r2SCAN run on Bi12ThO20 [I23, cubic] finished: D_calc = 9.31 g/cm^3, decomposition energy (negative if stable) = 62 meV atom⁻¹, crystal binding energy relative to isolated atoms = 4.22 eV/atom